Calculated properties

compound & symmetry & method & result & observed \\
\hline
orthorhombic BeSi2O5 & Ccc2 & r2SCAN & crystallographic density Dx 2.61 g/cm3; energy relative to competing phases 29 meV atom⁻¹; E_coh per atom 6.41 eV atom⁻¹ & - \\
monoclinic LaNbO4 & P2/c & r2SCAN, quasi-harmonic to first order & c-axis CTE at 300 K (r2SCAN) 9.8 ppm/K & LaNbO4 (monoclinic fergusonite-type, C2/c): linear thermal expansion coefficient = 15 10⁻⁶/K (average below the monoclinic-tetragonal transition) \\
tetragonal Cu2InAlSe4 & I-4 & r2SCAN & G-modulus 27 GPa; tensile modulus 71 GPa & - \\
rhombohedral Ba2ZnTeO6 & R-3m & an independent-particle absorption spectrum (r2SCAN+rVV10, shifted to HSE06's gap) & calculated offset of the absorption edge above Eg 0.68 eV; optical anisotropy Δn (589 nm) 0.004; refractive index n (λ = 589 nm) 1.98 & - \\